First-principles data

Niᵢ migration in bixbyite indium oxide (path: the lowest for long-range travel, charge +2) was studied in DFT-PBEsol (remark: the supercell may bias an open shell's anisotropy; not checked against measurements), where its lowest slope of migration energy vs. tensile biaxial strain in the (001) plane among hop orientations equals -91 meV/%, its biaxial strain sensitivity of the activation energy for migration, (001) plane, tension positive, signed maximum over orientations equals -33 meV/%, its lower limit over orientations of the slope of hopping barrier versus tensile strain, uniaxial loading along [110] equals -58 meV/% and its maximum strain derivative of the migration barrier over orientations, uniaxial stress along [110] (tensile strain positive) equals 25 meV/%.

Ru migration by the interstitial mechanism in ZrSiO4 in I41/amd (path: the lowest for long-range travel, charge +1) was studied in DFT-PBEsol (remark: a change of spin could lower the barrier; a rival form or path lies close; the supercell may bias an open shell's anisotropy; not checked against measurements), where its dE_m/dε for in-plane biaxial strain, (001) plane (ε > 0 in tension) equals -74 meV/% and its strain coefficient of the migration energy under uniaxial tension along [100] equals -35 meV/%.